Computed values

Crystal	Theory	Remark	Result
single Na atom adsorbed on Cu(100)	transition-state theory on PBEsol with r2SCAN+rVV10's prefactor	the same calculation in r2SCAN+rVV10 missed its lab check on barriers; only a scale, as the barrier is under 3 kT	rate per path of hopping in the easiest direction (100 °C) 1.4e+11 s⁻¹; rate per path of hopping in the easiest direction (250 °C) 3e+11 s⁻¹; rate per path of hopping in the easiest direction (400 °C) 4.5e+11 s⁻¹
a single Cu adatom on Ru(0001) with Ti in a quarter of its top layer	transition-state theory on PBEsol with r2SCAN+rVV10's prefactor	not checked against measurements; the added element's arrangement is assumed	rate per path of hopping in the easiest direction (25 °C) 160000 s⁻¹; rate per path of hopping in the easiest direction (100 °C) 4.3e+06 s⁻¹; rate per path of hopping in the easiest direction (250 °C) 1.9e+08 s⁻¹; rate per path of hopping in the easiest direction (400 °C) 1.5e+09 s⁻¹
a single Mo adatom on Mo(110) with Zr in a quarter of its top layer	transition-state theory on PBEsol with r2SCAN+rVV10's prefactor	not checked against measurements; the added element's arrangement is assumed	rate per path of hopping in the easiest direction (25 °C) 1.1e-18 s⁻¹; rate per path of hopping in the easiest direction (100 °C) 1.7e-12 s⁻¹; rate per path of hopping in the easiest direction (250 °C) 2e-05 s⁻¹; rate per path of hopping in the easiest direction (400 °C) 0.17 s⁻¹
a single Cu adatom on Ir(111) under 3% of biaxial compression	transition-state theory on RPBE with r2SCAN+rVV10's prefactor	not checked against measurements	rate per path of hopping in the easiest direction (25 °C) 1.7e+10 s⁻¹; rate per path of hopping in the easiest direction (100 °C) 4.6e+10 s⁻¹
isolated W adatom on W(110) with 0.25 ML of Ti substituted into the surface layer	transition-state theory on RPBE with r2SCAN+rVV10's prefactor	not checked against measurements; the added element's arrangement is assumed	rate per path of hopping in the easiest direction (25 °C) 1e-14 s⁻¹; rate per path of hopping in the easiest direction (100 °C) 2e-09 s⁻¹; rate per path of hopping in the easiest direction (250 °C) 0.0022 s⁻¹; rate per path of hopping in the easiest direction (400 °C) 5.0 s⁻¹